CsLaAc4Bi4S2 (P-3m1) was studied in HSE06 hybrid DFT, where its calculated least direct gap equals 0.81 eV.
Ba2ZrP2Cl2 (R-3m) (spin-restricted) was studied in DFT (PBE), where its calculated least direct gap equals 0.81 eV.
K3Mn(CO3)As (P21) was studied in r2SCAN meta-GGA, where its calculated least direct gap equals 1.32 eV.
Within HSE06 hybrid DFT, Li3PaO4 (I4/mmm) is found to have a calculated least direct gap of 5.16 eV.
Sr5O2F6 (Cm) (spin-restricted) was studied in DFT (PBE), where its calculated least direct gap equals 2.53 eV.
Li2ZnSiO4 (I-4) was studied in HSE06 hybrid DFT, where its calculated least direct gap equals 6.24 eV.
Li2CdAl2Te5 (P1) was studied in HSEsol, where its calculated least direct gap equals 2.84 eV, its density equals 4.52 g/cm³ and its energy above competing phases equals 14 meV/atom.
ZrVF6 (Imma) was studied in r2SCAN+U, where its calculated least direct gap equals 0.82 eV.